First-principles data

GGA-PBE gives ZrTiO4 (space group I41/a) (remark: doubtful: it includes the strain energy of another functional's geometry) an energy of mixing from ZrO2 and TiO2 in the P42/nmc structure of -61.71 meV/atom.